ThCr2Si2-type TbIr₂Si₂ by r2SCAN -> compression modulus 189 GPa
orthorhombic sodium beryllium sulfide Na₂BeS₂ [Ibam] by r2SCAN -> first-neighbor distance r(Be–S) 2.14 Å, first-neighbor distance r(Na–S) 2.80 Å